Q: What does rev-vdW-DF2//r2SCAN+rVV10 give for the reaction [C2H3O2]* + Ru(EtCp)(dmpd) → dmpd* + [C2H3O2]Ru(EtCp)* (Ru(EtCp)(dmpd) = (2,4-dimethylpentadienyl)(ethylcyclopentadienyl)ruthenium) at a full inhibitor layer of acetic acid (bound by AcOH → C2H3O2* + ½ H2; 5.6 per nm²), less one molecule per cell, on bare TiN(100) slab (surface cell area 1.78 nm²) (remark: not checked against measurements; from a constrained structure, not a true saddle)?
A: The ETS relative to the separated reactants is 3.58 eV and the activation barrier from the adsorbed state is 4.59 eV.

Task: estimate the r2SCAN ΔSCF result for the F_i–P_Si pair in zinc-blende Si0.5Ge0.5 (space group F-43m, No. 216) (an ordered alloy, charge 0, atom: Ge with 3 Si at 2.41 to 2.43 Å, 1 P at 2.44 Å and 1 F at 2.94 Å, 2.4 Å from the defect) (remark: such values missed their lab check; one k-point can split like atoms by about 0.3 eV).
Answer: Ge 2p XPS chemical shift relative to the defect-free host 0.39 eV, initial-state contribution to the Ge 2p core-level shift relative to the perfect crystal 0.37 eV and final-state contribution to the Ge 2p core-level shift relative to the perfect crystal 0.02 eV

Q: What does r2SCAN+rVV10 on rev-vdW-DF2 geometries give for an ordered monolayer of the thiol C12H26S (R-SH → RS* + H*, R = dodecyl, H* on a surface anion) on pristine α-Al2O3(0001) (remark: not checked against measurements; a small difference, which magnifies errors)?
A: The incremental reaction energy per added molecule (2.56 → 3.41 nm⁻², negative if exothermic) is -2.5 eV and the incremental reaction energy per added molecule (3.41 → 5.11 nm⁻², negative if exothermic) is -2.4 eV.

Task: estimate the rev-vdW-DF2 result for an adlayer of CN on Al-terminated γ-TiAl(110) (supercell area of 1.37 nm²) (remark: not checked against measurements; the surface itself rearranges).
Answer: average formation energy ΔE_form per adsorbed species at 4.4 adsorbates/nm², with gaseous CH4, NH3 and H2 as references 1.29 eV and average formation energy ΔE_form per adsorbed species at 8.8 adsorbates/nm², with gaseous CH4, NH3 and H2 as references 1.41 eV

Task: estimate the scalar-relativistic LDA result for the In–Bi pair (neutral atoms, isolated) (pair energy minus the sum of the isolated-atom energies, lowest state found) (remark: not checked against measurements; lacks spin-orbit coupling, which matters here).
Answer: interaction potential at an internuclear distance of 2 Å 2.375 eV, interaction potential at an internuclear distance of 2.2 Å -0.394 eV, interaction potential at an internuclear distance of 2.4 Å -1.578 eV and interaction potential at an internuclear distance of 2.6 Å -2.084 eV

Q: What does detailed balance with unit sticking on optB88-vdW//rev-vdW-DF2 give for H2O on (131)-oriented C54 TiSi2 with a mixed Si/Ti terminating layer (crystal axes chosen so that a < b < c) (remark: the same calculation in rev-vdW-DF2 missed its lab check on binding energies)?
A: The log10 of the desorption rate constant in s⁻¹ at 200 °C is 3.8, the log10 of the desorption rate constant in s⁻¹ at 300 °C is 5.7 and the log10 of the desorption rate constant in s⁻¹ at 400 °C is 7.0.

Q: What does r2SCAN+rVV10 give for tetragonal (P42/nmc) Hf0.5Zr0.5O2 with uncompensated vacancies on 1.56% of the O sites (stress-free, one quasi-random Hf16Zr16O63 cell)?
A: The crystallographic density is 8.320 g/cm³ and the effective polar phonon frequency is 177 1/cm.

Q: What does transition-state theory on RPBE with r2SCAN+rVV10's prefactor give for a single Mo adatom on Ta(110) with Mg in a quarter of its top layer (remark: not checked against measurements; the adatom is metastable, as it's lower once it enters or rearranges the surface; the added element's arrangement is assumed; the prefactor is assumed, and may be tenfold off)?
A: The kex per path, adatom ↔ surface atom (T = 25 °C) is 0.98 s⁻¹, the kex per path, adatom ↔ surface atom (T = 100 °C) is 390 s⁻¹, the kex per path, adatom ↔ surface atom (T = 250 °C) is 360000 s⁻¹ and the kex per path, adatom ↔ surface atom (T = 400 °C) is 1.6e+07 s⁻¹.

Q: What does GGA-PBEsol give for a freestanding 0.49 nm (11-20) film of Co (space group P63/mmc, No. 194) (number of atomic layers N = 4)?
A: The relaxed d_1,2 (top layer = 1) is 1.069 Å, the relaxed d_2,3 (top layer = 1) is 1.311 Å and the relaxed d_3,4 (top layer = 1) is 1.069 Å.

Task: estimate the RPBE on rescaled r2SCAN geometries result for the F–vacancy complex in Ag (space group Fm-3m, No. 225) (F adjacent to 12 Ag, relative to the vacancy-free host and F2 gas) (remark: not checked against measurements; it has a very soft mode at the vacancy, so its vibrations are rough).
Answer: dissolution energy with r2SCAN zero-point correction -1.37 eV

Task: estimate the LAK on r2SCAN geometries result for an O atom (bonded to 1 In, 1 Ga and 2 Zn; to 1 In, 1 Ga and 1 Zn without the defect; 3.08 Å from the defect) at an O vacancy holding two H (charge 0; as two H on metals; the missing O was bonded to 2 In, 1 Ga and 1 Zn; nearest metals Zn at 1.9 Å, In at 2.2 Å, Ga at 2.3 Å, In at 2.6 Å and Zn at 3.1 Å) in amorphous In-Ga-Zn oxide (In:Ga:Zn = 2:1:2) (remark: such values missed their lab check; a learned potential made the glass; includes a lasting rearrangement of the glass).
Answer: ¹⁷O C_Q 3.18 MHz

Q: What does ωB97M(2)//PBE0-D3(BJ) give for the gas-phase reaction Mo(NtBu)2(OtBu)2 → Mo(NtBu)2(OtBu) + OtBu (remark: not checked against measurements)?
A: The BDE at 298 K is 403.4 kJ/mol.